DFT results

We ran DFT-r2SCAN on TiCr2 in Fd-3m and found that its density is 6.35 g/cm^3, its energy relative to the most stable decomposition products is 82 meV per atom, its cohesive energy of the solid is 3.80 eV per atom and its DOS(EF) is 0.46 per eV per atom.
We ran r2SCAN+rVV10 on InS₄SiTl in I222 and found that its density is 4.27 g/cm^3, its energy relative to the most stable decomposition products is 25 meV per atom and its cohesive energy of the solid is 3.88 eV per atom. Experiment gives InS4SiTl (orthorhombic) a density of 4.37 g/cm³.
We ran r2SCAN+rVV10 on ClHLu in P4/nmm and found that its density is 7.45 g/cm^3, its energy relative to the most stable decomposition products is 279 meV per atom, its cohesive energy of the solid is 4.08 eV per atom and its DOS(EF) is 0.49 per eV per atom.
When InNa₂NpO₆ in P2₁/c is calculated with DFT-r2SCAN, the density is 6.34 g/cm^3, the energy relative to the most stable decomposition products is 56 meV per atom and the cohesive energy of the solid is 4.88 eV per atom.
We ran optB86b-vdW on Cl₄IZr in C2/c and found that its density is 3.19 g/cm^3 and its energy relative to the most stable decomposition products is 30 meV per atom.
When copper silver selenide in P4/nmm is calculated with r2SCAN+rVV10, the density is 8.04 g/cm^3, the energy relative to the most stable decomposition products is 47 meV per atom, the cohesive energy of the solid is 3.43 eV per atom and the DOS(EF) is 0.07 per eV per atom. When it is measured, the density is 7.91 g/cm³ (tetragonal).
We ran rev-vdW-DF2 on AgNa₃Te₂ in Ibam and found that its density is 3.72 g/cm^3.
When ordered Ba₁.₅Ca₀.₅PBr in Cm is calculated with r2SCAN+rVV10, the density is 4.08 g/cm^3, the energy relative to the most stable decomposition products is 26 meV per atom and the cohesive energy of the solid is 4.18 eV per atom.
We ran r2SCAN+D4 on germanium monosulfide in Imm2 and found that its density is 3.30 g/cm^3 and its energy relative to the most stable decomposition products is 59 meV per atom. Measurements on GeS (amorphous) find a density of 3.31 g/cm³ (freshly precipitated powder).
When KSrBi2O6 in I-42m is calculated with DFT-PBEsol, the density is 7.11 g/cm^3 and the DOS(EF) is 0.10 per eV per atom.
When PdGeS3 in Pmma is calculated with r2SCAN+rVV10, the density is 4.28 g/cm^3, the energy relative to the most stable decomposition products is 10 meV per atom and the cohesive energy of the solid is 3.97 eV per atom. Measurements on PdGeS3 (monoclinic) find a density of 4.298 g/cm³ (X-ray density).
We ran DFT-PBE on LaPt in Fm3̄m and found that its density is 10.14 g/cm^3, its energy relative to the most stable decomposition products is 34 meV per atom, its cohesive energy of the solid is 6.02 eV per atom and its DOS(EF) is 0.55 per eV per atom.